Calculated properties

## clean Al(111) slab, etch step NF3(g) → F (on 1 Al) + NF2 (on 2 Al) (NF3 breaking its N-F bond), in-plane supercell area: 1.10 nm2
r²SCAN+rVV10 results
F-N distance at the transition state (a bond that the reaction breaks): 1.55 Å
lower bound on the transition state's imaginary frequency: 426 cm-1